DFT results

Formula, System, Method, Remark, Initial-state gallium 1s core-electron binding energy minus its mean value in the film without defects [eV], Initial-state Ga 1s core-level shift (CLS) from the same atom's binding energy in the pristine structure [eV]
amorphous InGaZnO4, "Ga atom (bonded to 4 O; 2.35 Å from the defect) at interstitial H (charge +1; as a hydroxyl; nearest metals Ga at 2.4 Å, Zn at 2.5 Å, In at 2.7 Å, Ga at 2.8 Å and In at 3.1 Å)", r²SCAN, "not checked against measurements; a learned potential made the glass; without the cell's charged background, about 0.2 eV higher per unit of positive charge; with the core hole its sign may differ", 0.05, 0.31